First-principles data

Crystal  Symmetry  System  Theory  Remark  Result
CaH2PbO2Br2  Cm  N substituting for O (3-fold site), 1 in 8  HSE06  -  substitution energy E_sub 5.1 eV
PdPtGe  I-4m2  (100) surface, 6.0 Å film  rVV10  doubtful: it includes the strain energy of another functional's geometry  surface formation energy 1.3 J m⁻²